Calculated properties

Q: What does Meep, on r²SCAN with the gap of HSE06 give for Au3 H1 P4 Si4 (space group No. 186)?
A: The polarization extinction ratio (PER) of the wire grid at 248 nm is 39.3 dB and the WGP transmittance at 248 nm is 42 %.

Task: estimate the Meep, on r²SCAN with the gap of HSE06 result for O2 Sb1 Tl1 (space group No. 57).
Answer: polarization extinction ratio (PER) of the wire grid at 248 nm 48.8 dB and WGP transmittance at 248 nm 42 %

Task: estimate the Meep, on r²SCAN result for 6H-BaRuO3 (space group P63/mmc).
Answer: polarization extinction ratio (PER) of the wire grid at 248 nm 16.8 dB and WGP transmittance at 248 nm 54 %

Q: What does Meep, on r²SCAN give for La4Ni3O10 (space group Cmce)?
A: The polarization extinction ratio (PER) of the wire grid at 248 nm is 10.0 dB and the WGP transmittance at 248 nm is 70 %.